Simulation summary

Within BEEF-vdW (VASP), O$_{2}$ on O-precovered Rh(111) (θ$_{O}$ = 3/8 ML, O adjacent to the pair) is found to have an O$_{2}$ dissociation barrier height of 0.35 eV, an O$_{2}$ dissociative chemisorption energy of -1.74 eV and a work function Φ before O$_{2}$ reaches the surface of 6.29 eV.